Computed values

Formula; Method; Shortest bond from adsorbate N to surface Al [Å]; Longest N-H bond length within the adsorbate [Å]
NH3 on the (101) face of Al/Cu-terminated θ-CuAl2; rev-vdW-DF2; 2.07; 1.04